DFT results

## monoclinic HfTiSi₂O₈ [#6]
PET-MAD-S 1.6 (machine-learned potential) results
volume: 9.6 Å³ per atom

## tetragonal InAlPSb [#115]
B3PW91 results
computed energy band gap: 1.28 eV

## tetragonal MgZn₄O₅ [#119], (110)-plane biaxial strain: +3%
DFT-PBEsol results
effective mass of electrons: 0.17 m0

## tetragonal sodium iron arsenide (NaFeAs) [#129], (001)-plane biaxial strain: +2.4%
DFT-PBEsol results
computed energy band gap: 0.00 eV

## cubic Zn₄Te₃S [#215], (001)-plane biaxial strain: -2.4%
DFT-PBEsol results
remark: without LO-TO splitting
highest optical phonon frequency at Γ: 272 1/cm

## tetragonal AgFeSbO₄ [#95]
PBE+U results
volume: 13.3 Å³ per atom

## rhombohedral HfZrCSe [#160], (0001) in-plane biaxial strain of +2.4%, no out-of-plane cell relaxation
DFT-PBE results
remark: doubtful: it includes the strain energy of another functional's geometry
strain energy: -4.550 meV/atom

## TiFe2Co2Ni7 [P-4m2], on the lattice of MnFe2Co2Ni7
DFT-PBE results
remark: doubtful
N(E) within ~0.4 eV of EF: 0.715 states/eV per atom
spin polarisation near the Fermi level: -41.89 %
largest on-site spin moment: 2.763 Bohr magnetons

## tetragonal SnWO₅ [#107]
DFT-PBE results
volume: 19.1 Å³ per atom

## monoclinic Pt₃Hg₃Mg₂ [#6]
DFT-PBE results
average Mg-site bond length (first coordination sphere): 2.771 Å

## zinc-blende mercury telluride, shear strain of +3% between the [110] and [001] directions
MACE-MPA-0 (machine-learned potential) results
strain energy: 2.189 meV/atom
shear stress: 0.634 GPa

## trigonal Ti₃Nb₃C₄ [#164], at p = 2.5 GPa
MACE-MPA-0 (machine-learned potential) results
volume: 12.9 Å³ per atom

## tetragonal Ba₂CeZrO₆ [#123]
DFT-PBEsol results
computed direct band gap: 2.397 eV

## monoclinic Ti₃Nb₂Ru₅ [#10], uniaxial strain ε = +0.8% along [100]
DFT (r2SCAN) results
maximum first-shell bond length around titanium: 2.703 Å
mean ε_trans: -0.245 %

## rhombohedral ZrWN₂ [#166], at p = 10 GPa
DFT-PBEsol results
computed energy band gap: 0.00 eV

## monoclinic Ir₃Ni₃Cd₈ [#12], (010)-plane biaxial strain: +0.8%
SevenNet-0 (machine-learned potential) results
volume: 17.8 Å³ per atom